Computed values

formula  symmetry  functional  near-Fermi-level density of states (DOS, window half-width ≈ 0.4 eV) [states/eV per atom]
TaV3Mo4  No. 47  GGA-PBEsol  0.807